According to DFT (PBEsol), SrPbZrRuO6 (Pmmm) (on the lattice of BaSrZrRuO6) (remark: doubtful) has an average DOS within approximately ±0.2 eV of the Fermi level of 0.323 states/eV per atom, a spin polarisation near the Fermi level of -22.67 % and a max. atomic spin moment m_s of 1.215 Bohr magnetons.